the monoclinic NbTe<sub>2</sub>(20-1)/cubic Si(111) interface was studied in r²SCAN+rVV10, where its interface dipole equals 0.90 eV.
Within r²SCAN+rVV10, the orthorhombic Pd<sub>3</sub>S(001)/cubic La<sub>2</sub>Hf<sub>2</sub>O<sub>7</sub>(110) interface is found to have an interface dipole of 1.52 eV.